{"compound": "gallium nitride", "space_group": "P6_3mc", "system": "Ga PKA, wz, primary knock-on atom with 4 N neighbours, 192 atoms, T = 0 K, launched along [-0.7 1 -0.3 0.12], 50° off a bond, passing 0.8 Å from the Ga atom 3.1 Å downrange", "method": "r2SCAN molecular dynamics", "farthest excursion of the struck atom (after a recoil of 32.6 eV) [Å]": 3.26, "farthest excursion of the struck atom (after a recoil of 35.7 eV) [Å]": 4.21}